DFT results

## InSb (indium antimonide), slab model of the (110) surface, about 12 Å thick, with As for the outermost Sb
DFT (PBEsol) results
mean nearest-neighbour distance: 2.730 Å
vertical height h between the lowest and highest atoms: 9.285 Å
distance from a substituted site to the nearest host atom in the film: 2.653 Å

## Ni3Al4 in C2/m, (001) surface, 4.5 Å film
DFT (PBEsol) results
mean nearest-neighbour distance: 2.377 Å
slab thickness d between the centres of the outermost atoms: 2.861 Å
separation of the closest pair of atoms: 2.372 Å

## α-germanium selenide, atomically thin sheet, 1 layer
rev-vdW-DF2 results
mean nearest-neighbour distance: 2.541 Å
vertical height h between the lowest and highest atoms: 2.603 Å
length of lattice vector a: 3.954 Å
lattice constant b: 4.240 Å

## ordered Hf₀.₅Ti₀.₅O₂ in P2/c, No. 13, (001) facet, 10.2 Å film
DFT (PBE) results
mean nearest-neighbour distance: 1.954 Å
slab thickness d between the centres of the outermost atoms: 8.646 Å
separation of the closest pair of atoms: 1.866 Å

## Mn₂As (dimanganese arsenide) in P4/nmm, No. 129, (100) facet, 8.9 Å film
DFT (PBEsol) results
mean nearest-neighbour distance: 2.407 Å
slab thickness d between the centres of the outermost atoms: 7.234 Å
separation of the closest pair of atoms: 2.380 Å

## AuGaSeTe in R3m, No. 160, (112̄0) facet, 8.6 Å film
DFT (PBEsol) results
mean nearest-neighbour distance: 2.485 Å
slab thickness d between the centres of the outermost atoms: 7.583 Å
separation of the closest pair of atoms: 2.381 Å

## Hf2SSeTe2 in Cm, sheet, 2 layers
PBE+D3(BJ) results
mean nearest-neighbour distance: 2.673 Å
vertical height h between the lowest and highest atoms: 10.29 Å
average layer spacing d_avg: 6.496 Å

## W₃GeSi₅ in Fmm2, No. 42, (010) facet, 20.5 Å film
DFT (PBEsol) results
mean nearest-neighbour distance: 2.558 Å
slab thickness d between the centres of the outermost atoms: 18.39 Å
separation of the closest pair of atoms: 2.495 Å

## Au in Fm-3m, (111) surface, 11.8 Å film
r2SCAN meta-GGA results
mean nearest-neighbour distance: 2.904 Å
slab thickness d between the centres of the outermost atoms: 9.498 Å
separation of the closest pair of atoms: 2.894 Å

## LaNiZnSi in Cmmm, (100) surface, 10.4 Å film
DFT (PBE) results
mean nearest-neighbour distance: 2.551 Å
slab thickness d between the centres of the outermost atoms: 8.689 Å
separation of the closest pair of atoms: 2.288 Å

## HfTa₂O₆ in I4/mmm, No. 139, (100) facet, 5.3 Å film
DFT (PBEsol) results
mean nearest-neighbour distance: 2.090 Å
slab thickness d between the centres of the outermost atoms: 3.581 Å
separation of the closest pair of atoms: 2.018 Å

## Ta₂O₅ (tantalum pentoxide) in Pmmn, No. 59, (010) facet, 13.1 Å film
DFT (PBE) results
mean nearest-neighbour distance: 1.916 Å
slab thickness d between the centres of the outermost atoms: 11.06 Å
separation of the closest pair of atoms: 1.865 Å

## ZrGeO4 in I41/a, (001) surface, 7.9 Å film
DFT (PBEsol) results
mean nearest-neighbour distance: 1.835 Å
slab thickness d between the centres of the outermost atoms: 7.047 Å
separation of the closest pair of atoms: 1.782 Å

## CoPtNi in Imm2, No. 44, (100) facet, 6.6 Å film
DFT (PBE) results
mean nearest-neighbour distance: 2.475 Å
slab thickness d between the centres of the outermost atoms: 5.213 Å
separation of the closest pair of atoms: 2.424 Å

## SrPd₂As₂ in I4/mmm, No. 139, (100) facet, 8.7 Å film
DFT (PBEsol) results
mean nearest-neighbour distance: 2.599 Å
slab thickness d between the centres of the outermost atoms: 6.977 Å
separation of the closest pair of atoms: 2.453 Å

## ZnWO₄ (zinc tungstate) in P2/c, No. 13, (001) facet, 10.0 Å film
DFT (PBE) results
mean nearest-neighbour distance: 1.829 Å
slab thickness d between the centres of the outermost atoms: 9.596 Å
separation of the closest pair of atoms: 1.780 Å

## BiNbC₂ in R3m, No. 160, atomically thin sheet, 3 layers
PBE+D3(BJ) results
mean nearest-neighbour distance: 2.117 Å
vertical height h between the lowest and highest atoms: 17.98 Å
average layer spacing d_avg: 7.154 Å

## paraguanajuatite (bismuth selenide), atomically thin sheet, 1 layer
PBE+D3(BJ) results
mean nearest-neighbour distance: 2.899 Å
vertical height h between the lowest and highest atoms: 7.046 Å
length of lattice vector a: 4.117 Å

## orthorhombic PdS2 in Pbca, sheet, 1 layer
rVV10 results
mean nearest-neighbour distance: 2.204 Å
vertical height h between the lowest and highest atoms: 1.312 Å
length of lattice vector a: 5.507 Å
lattice constant b: 5.614 Å

## AuCu3-type ScIn3 in Pm-3m, (111) surface, 10.3 Å film
DFT (PBEsol) results
mean nearest-neighbour distance: 3.068 Å
slab thickness d between the centres of the outermost atoms: 8.130 Å
separation of the closest pair of atoms: 3.017 Å

## CoTi, (110) film, about 12 Å thick, with Al for the outermost Ti
DFT (PBEsol) results
mean nearest-neighbour distance: 2.425 Å
vertical height h between the lowest and highest atoms: 10.31 Å
distance from a substituted site to the nearest host atom in the film: 2.551 Å

## TaW5 in P2/m, (100) surface, 10.9 Å film
DFT-LDA results
mean nearest-neighbour distance: 2.616 Å
slab thickness d between the centres of the outermost atoms: 9.532 Å
separation of the closest pair of atoms: 2.486 Å

## monoclinic ZrO2 in P21/c, (001) surface, 7.8 Å film
DFT (PBEsol) results
mean nearest-neighbour distance: 1.994 Å
slab thickness d between the centres of the outermost atoms: 7.193 Å
separation of the closest pair of atoms: 1.968 Å

## ordered Sb₂Se₁.₅Te₁.₅ in Pm, No. 6, atomically thin sheet, 1 layer
PBE+D3(BJ) results
mean nearest-neighbour distance: 2.758 Å
vertical height h between the lowest and highest atoms: 11.99 Å
length of lattice vector a: 4.108 Å
lattice constant b: 11.47 Å

## ScInS₃ in Cm, No. 8, (010) facet, 5.7 Å film
DFT (PBE) results
mean nearest-neighbour distance: 2.440 Å
slab thickness d between the centres of the outermost atoms: 6.689 Å
separation of the closest pair of atoms: 2.317 Å

## zinc-blende gallium phosphide, (110) facet, 3.9 Å film
DFT (PBE) results
mean nearest-neighbour distance: 2.308 Å
slab thickness d between the centres of the outermost atoms: 2.350 Å
separation of the closest pair of atoms: 2.308 Å

## ordered Sn₀.₅Si₀.₅C in I4̄2d, No. 122, (110) facet, 10.1 Å film
DFT (PBE) results
mean nearest-neighbour distance: 1.937 Å
slab thickness d between the centres of the outermost atoms: 8.848 Å
separation of the closest pair of atoms: 1.798 Å

## 15R-zinc sulfide, (112̄0) facet, 3.8 Å film
DFT (PBEsol) results
mean nearest-neighbour distance: 2.237 Å
slab thickness d between the centres of the outermost atoms: 2.236 Å
separation of the closest pair of atoms: 2.236 Å

## TaMoN2 in P3m1, (11-20) surface, 6.1 Å film
DFT (PBEsol) results
mean nearest-neighbour distance: 1.954 Å
slab thickness d between the centres of the outermost atoms: 4.995 Å
separation of the closest pair of atoms: 1.911 Å

## BaAl4, (100) film, about 9 Å thick, with Pb for the outermost Al
DFT (PBE) results
mean nearest-neighbour distance: 2.915 Å
vertical height h between the lowest and highest atoms: 8.855 Å
distance from a substituted site to the nearest host atom in the film: 2.896 Å

## Zr₂Au in I4/mmm, No. 139, (101) facet, 6.3 Å film
DFT (PBEsol) results
mean nearest-neighbour distance: 2.945 Å
slab thickness d between the centres of the outermost atoms: 4.736 Å
separation of the closest pair of atoms: 2.936 Å

## CoCuAl₂ in Pmn2₁, No. 31, (010) facet, 9.4 Å film
DFT (PBEsol) results
mean nearest-neighbour distance: 2.473 Å
slab thickness d between the centres of the outermost atoms: 8.336 Å
separation of the closest pair of atoms: 2.439 Å